Ba6RhN2Br3 (space group C2/m)
functional: r2SCAN+rVV10
hole mass (at 7° from [10−1]): 1.4 m_e
hole mass (along [101]): 3.4 m_e
hole mass (along b): 6.3 m_e

Sr12Bi4PN3 (space group Im-3m)
functional: r2SCAN+rVV10
electrons per atom (filled shells, Bi 6s): 1.8
band centre from the valence band top (filled shells, Bi 6s): -10.22 eV
electrons per atom (filled shells, Bi 6p): 4.8
band centre from the valence band top (filled shells, Bi 6p): -1.72 eV
electrons per atom (filled shells, P 3p): 5.0
band centre from the valence band top (filled shells, P 3p): -1.31 eV

CsNb3SBr7 (space group P2_1/c)
functional: r2SCAN+rVV10
electrons per atom (filled shells, Cs 5p): 6.0
band centre from the Fermi level (filled shells, Cs 5p): -8.62 eV
electrons per atom (filled shells, Nb 4d): 4.0
band centre from the Fermi level (filled shells, Nb 4d): -3.15 eV
electrons per atom (filled shells, S 3p): 4.3
band centre from the Fermi level (filled shells, S 3p): -5.12 eV

cerium fluorosulfide (space group P4/nmm)
functional: r2SCAN
other spins edge below the valence band top: 1.58 eV
other spins edge above the conduction band bottom: 0.22 eV

AgSn2Se4 (space group I-4)
functional: r2SCAN+rVV10
reflectance (450 nm): 34 %
reflectance (550 nm): 35 %
reflectance (633 nm): 28 %
reflectance (650 nm): 29 %

scotlandite (lead sulfite)
functional: r2SCAN with spin–orbit coupling
valence spin splitting: 0.00 meV
valence spin splitting coefficient α: 0.00 eV Å
conduction spin splitting: 0.00 meV
conduction spin splitting coefficient α: 0.00 eV Å

Sc3Co2Cu (space group P4/mmm)
functional: r2SCAN
mean interband ε2 from 800 to 2500 nm: 16

Sr2LaMg (space group P4mm)
functional: r2SCAN
remark: metallic, and in good metals electrons carry most of the heat
bulk over shear modulus: 1.49
longitudinal sound speed: 3.24 km/s
transverse sound speed: 1.93 km/s
mean sound speed: 2.14 km/s
Debye temperature: 181 K
minimum lattice thermal conductivity: 0.32 W/(m K)

Pd8GaAs2 (space group Immm)
functional: r2SCAN
electrons per atom (filled shells, Pd 4d): 9.3
band centre from the Fermi level (filled shells, Pd 4d): -3.10 eV
electrons per atom (filled shells, Ga 4s): 1.2
band centre from the Fermi level (filled shells, Ga 4s): -7.08 eV
electrons per atom (filled shells, Ga 4p): 2.0
band centre from the Fermi level (filled shells, Ga 4p): -3.99 eV

CaMg6MnO8 (space group P4/mmm)
functional: r2SCAN+U shifted to the HSE06 gap
refractive index at 589 nm (across c): 1.81
refractive index at 589 nm (along c): 1.79

Rb2NbO2F3 (space group Pnma)
functional: r2SCAN
nearest neighbours (Nb–O): 1.77 Å
nearest neighbours (Nb–F): 2.02 Å
nearest neighbours (Rb–F): 2.84 Å

Mg3FeO6 (space group R-3)
functional: r2SCAN+U
shear modulus: 49.2 GPa
Young's modulus: 132 GPa
Poisson ratio: 0.34
density: 3.64 g/cm³
hydrostatic bulk modulus: 140 GPa
universal anisotropy index: 0.58